gas-phase dissociation AsCl2(OEt)⁻ → AsCl2⁻ + OEt by ωB97M-V//ωB97X-D3(BJ) (remark: not checked against measurements; a ground state's spin is unsure; a structure keeps a stray imaginary mode) → reaction energy for dissociation at 0 K 2.71 eV
gas-phase dissociation Co(OAc)⁻ (rearranged) → Co + OAc⁻ by ωB97M-V//ωB97X-D3(BJ) (remark: not checked against measurements) → reaction energy for dissociation at 0 K 1.95 eV
the gas-phase dissociation WF2⁻ → WF + F⁻ by ωB97M-V//ωB97X-D3(BJ) (remark: not checked against measurements; a ground state's spin is unsure) → reaction energy for dissociation at 0 K 4.22 eV
gas-phase dissociation CHF2CH2⁺ (rearranged) → CH2=CF2 + H⁺, parent molecule: 2,2-difluoroethyl radical by ωB97M-V//ωB97X-D3(BJ) (remark: not checked against measurements) → reaction energy for dissociation at 0 K 7.48 eV
the gas-phase dissociation LuOF⁻ → LuO + F⁻ by ωB97M-V//ωB97X-D3(BJ) (remark: not checked against measurements) → reaction energy for dissociation at 0 K 3.93 eV
the gas-phase dissociation CH2FCH=CH2⁺ → CH2FCHCH + H⁺, parent molecule: 3-fluoropropene by ωB97M-V//ωB97X-D3(BJ) (remark: not checked against measurements) → reaction energy for dissociation at 0 K 8.42 eV
gas-phase dissociation GaMeF⁻ → GaF + CH3⁻ by ωB97M-V//ωB97X-D3(BJ) (remark: not checked against measurements) → reaction energy for dissociation at 0 K 2.28 eV
gas-phase dissociation AlMe2(NHtBu)⁺ → AlMe2 + NHtBu⁺ (rearranged) by ωB97M-V//ωB97X-D3(BJ) (remark: not checked against measurements) → reaction energy for dissociation at 0 K 1.44 eV